Simulation summary

Formula; System; Theory; Remark; Initial state energy (EIS) with respect to the isolated neutral DB, gaseous H2 and a hole at the Si0.5Ge0.5 valence band edge [eV]; Transition state energy (ETS) with respect to the isolated neutral DB, gaseous H2 and a hole at the Si0.5Ge0.5 valence band edge [eV]; Energy of the final state with respect to the bare neutral dangling bond, a free H2 molecule and a hole at the Si0.5Ge0.5 valence band maximum [eV]
Si dangling bond (backed by one Ge, one O and one Si) near the interface of HfO2/SiO2 on Si0.5Ge0.5(001) strained to Si; 0.7 Å into the Si0.5Ge0.5 from interface 1, the upper (001) face of Si0.5Ge0.5 against SiO2, total charge +1, reaction: Si-H + H in a bond of the channel → bare Si + H2; HSE06; "one path at one site in one model; this method missed its lab check"; 0.03; 0.85; 0.12